According to rev-vdW-DF2, a bilayer of H-MoSeTe (Se-Mo-Te from the bottom) in AbA AbA stacking (stacking listed bottom to top, anions in uppercase) (remark: not checked against measurements; sensitive to the choice of valence shells) has a total energy relative to the AbA BcB configuration of 89.18 meV per unit cell and an interlayer distance between facing atomic planes of 3.941 Å.